DFT results

Bi1 Na1 O2 in C2/c, monoclinic by an optimally tuned hybrid (PBE-based) -> tuned share of exact exchange at short range 21.1 %, spread of the Wannier function that it's tuned on 1.07 Å²
Co1 Mo3 Nb8 O32 in P1, triclinic by r²SCAN (remark: the magnetic order is undecided) -> net moment 0.07 μB/atom
Ga3 Nd1 in P6₃/mmc, hexagonal, (101̄2)-oriented surface by r²SCAN -> work function 3.57 eV
Lu1 Ni1 P1 in P6₃/mmc, hexagonal by r²SCAN -> density 9.23 g/cm³, energy above competing phases -71 meV/atom, cohesive energy 5.41 eV/atom, states at Fermi level 0.38 per eV per atom
Ag1 K1 S3 Zr1 in Cmcm, orthorhombic by r²SCAN -> shear modulus 23 GPa, Young's modulus 57 GPa
forsterite (magnesium orthosilicate), N atom occupying an O lattice site (N_O) by r²SCAN, against HSE06's band edges -> defect's donor level, below the conduction-band bottom 5.59 eV, depth of N's deepest level 2.88 eV, defect's acceptor level, above the valence-band top 2.88 eV
MnGeN2 in Pna21, interstitial O by r²SCAN (remark: with a doubt in its output) -> binding energy of one added O atom -0.14 eV
Ag1 Cd1 Ga1 Te3 in Cm, monoclinic by HSE06 -> calculated least direct gap 0.74 eV
Rh3 Ti1 Zr2 in Immm, orthorhombic, (112)-oriented surface by r²SCAN -> surface energy 1.92 J/m2
Ce5 Hf2 O12 in C2/m, monoclinic by HSE06 -> calculated least direct gap 0.25 eV
Cl1 Ge12 Hf36 N12 in Pm, monoclinic, treated as non-magnetic by r²SCAN -> volume 16.2 Å³/atom
Cr1 Ga4 in Im3̄m, cubic by r²SCAN -> shear modulus 74 GPa, Young's modulus 178 GPa
anti-Ruddlesden–Popper Ca₄Bi₂O by r²SCAN -> electronic permittivity by r2SCAN 8.68
Ba3 Bi1 Na1 O6 in R3̄c, rhombohedral by r²SCAN -> depth of the self-trapped hole's level 1.68 eV, hole self-trapping energy 0.509 eV
Mg7NiTa16O48 in Fmmm by HSE06 (remark: the magnetic order is undecided) -> largest atomic moment 1.73 μB, magnetisation 0.03 T
As1 Mg1 P1 Sn1 in I2₁2₁2₁, orthorhombic, C interstitial (Cᵢ) by r²SCAN+rVV10, against HSE06's band edges -> defect's donor level, below the conduction-band bottom 1.12 eV, defect's acceptor level, above the valence-band top 1.24 eV, defect's deepest level, from the nearer band edge 0.59 eV
B1 yttrium bismuthide by r²SCAN+rVV10, at 300 K with vibrations -> volume at 300 K with vibrations by r2SCAN 31.47 Å³ per atom
Hg11 Tl1 in P6/mmm, hexagonal by r²SCAN+rVV10 -> calculated band gap 0.00 eV
Mo1 O6 Sc1 Sr2 in P2₁/c, monoclinic by r²SCAN -> net moment 0.10 μB/atom
C2 Hf1 Nb2 in R3̄m, rhombohedral, (011̄5)-oriented surface by r²SCAN+rVV10 -> surface energy 2.50 J/m2
Au5 Co4 in I4/mmm, tetragonal, (301)-oriented surface by r²SCAN -> surface energy 1.07 J/m2
LaPO in Cmcm by r²SCAN -> shear modulus 45 GPa, Young's modulus 113 GPa
Ba1 N2 V1 in Cmce, orthorhombic by DD-r²SCANH with spin-orbit coupling -> calculated band gap 0.83 eV
TiAl3-type Pd₃Tl by r²SCAN -> density 13.13 g/cm³, energy above competing phases 6 meV/atom, cohesive energy 3.83 eV/atom, states at Fermi level 0.34 per eV per atom